Computed values

## yttrium aluminum oxide YAlO3 (R-3c), (11-20) surface plane, 10.6 Å film
SCAN results
ionization energy: 6.77 eV